First-principles data

Compound; Space group; Functional; Remark; me* [m_e]
Ag3VSSe3; R3m; HSE12s; doubtful; 4.85
C14H24Si2; C2/m; HSE06+D3; doubtful; 2.33
RbFeF6; R-3m; LAK; doubtful; 5.92
CaSn3Zn2O6; Cmm2; rev-vdW-DF2; -; 0.81